{"formula": "AuCu4In", "sg": "F-43m", "case": "neutral Au-on-In antisite, 24-atom cell", "xc": "LAK", "density of electronic states g(E) within roughly 0.4 eV on either side of the Fermi level [states/eV per atom]": 0.315}
{"formula": "Pd5Zr3", "sg": "P4/mmm, No. 123", "case": "Au incorporated on the Pd sublattice (site 2 of 3), 1-in-20 replacement", "xc": "vdW-DF2", "density of electronic states g(E) within roughly 0.4 eV on either side of the Fermi level [states/eV per atom]": 0.645}